Simulation summary

ordered In0.6Ga0.4P0.2As0.8(010) surface (space group Cm), 6.2 Å thick film
functional: DFT-LDA
electron affinity (EA): 4.74 eV

SrH2PbO2Br2(010) surface (space group Cm), 6.0 Å thick film
functional: HSE06 hybrid DFT
electron affinity (EA): 1.79 eV

Rb2ZrCl4Br2 (space group C2/m), (010) surface, 10.9 Å film
functional: rev-vdW-DF2
electron affinity (EA): 3.81 eV

Mg2Cd3S5 (space group R-3m), (11-20) surface, 7.5 Å film
functional: r²SCAN+D4
electron affinity (EA): 4.23 eV

LaTlI, sheet
functional: BEEF-vdW
electron affinity (EA): 3.77 eV

Hf2S3Se (space group P21/m), sheet, 3 layers
functional: HISS
electron affinity (EA): 4.99 eV

zincblende ZnPo(110) surface, 11.1 Å thick film
functional: HISS
electron affinity (EA): 3.73 eV

α-UO3(10-10) surface (space group P-3m1), 19.5 Å thick film
functional: r2SCAN meta-GGA
electron affinity (EA): 5.73 eV

ullmannite-type IrSbSe(001) surface (space group P213), 12.4 Å thick film
functional: HSE06 hybrid DFT
electron affinity (EA): 4.40 eV

Bi2InS4I(010) surface (space group C2/m), 9.8 Å thick film
functional: DFT (PBEsol)
electron affinity (EA): 4.25 eV

orthorhombic CaFeO3(100) surface, 5.3 Å thick film
functional: DFT (PBEsol)
electron affinity (EA): 5.37 eV

SrTcO3, (110) film, ~10 Å thick, indexed on the ordered crystal's axes
functional: TASK
electron affinity (EA): 2.63 eV

Hf2PtSi2(100) surface (space group P4/mbm), 6.3 Å thick film
functional: HSE06 hybrid DFT
electron affinity (EA): 3.64 eV

Ca2SiO4(001) surface (space group C2/c), 5.9 Å thick film
functional: HISS
electron affinity (EA): 1.96 eV

FrLiHgSe2(100) surface (space group I-4m2), 4.4 Å thick film
functional: HSE03
electron affinity (EA): 2.90 eV

Ag2InBS4(100) surface (space group I-4), 8.3 Å thick film
functional: DFT (PBEsol)
electron affinity (EA): 4.47 eV